DFT results

rhombohedral AuSiP (#160) by r2SCAN+rVV10 → net spin moment 0.00 μB per atom
CuMg2AlSe4 (Pmn21), temperature: 300 by r²SCAN → lattice contribution to the thermal conductivity at room temperature, maximized over direction (Boltzmann equation, r2SCAN functional) 4.99 W/(m K), average lattice thermal conductivity κ_L at room temperature without isotope scattering (Boltzmann transport equation, r2SCAN) 4.53 W/(m K), τ_4ph⁻¹/τ_tot⁻¹ for heat-carrying modes (r2SCAN-BTE, T = 300 K) 15.7 %, mean free path above which phonons carry half of the heat at room temperature (Boltzmann transport, r²SCAN) 110.3 nm, lattice thermal conductivity κ_a at room temperature from r2SCAN BTE calculations 4.19 W/(m K), lattice thermal cond. κ_latt ∥ b (T = 300 K, r2SCAN, Boltzmann eq.) 4.22 W/(m K)
Mg2Ga2S5 (P-3m1) by r2SCAN+rVV10 → exfoliation energy 16.1 meV/Å²
manganese metagermanate ilmenite by r2SCAN+U, for its lowest face → specific surface energy 0.81 J/m^2, surface IP 4.53 eV